DFT results

r²SCAN+rVV10 predicts that dicarbonyl(methylcyclopentadienyl)(nitrosyl)molybdenum adsorbed on a full inhibitor layer of acetic acid (bound by AcOH → C2H3O2* + ½ H2; 5.6 per nm²) on bare TiN(100) (1.78 nm² cell) has a shortest distance from the molecule's H to an inhibitor's H of 2.34 Å, a height of the precursor's Mo above the undisturbed layer's top heavy atom of 3.4 Å and a net Bader charge of the adsorbed molecule of -0.03 e.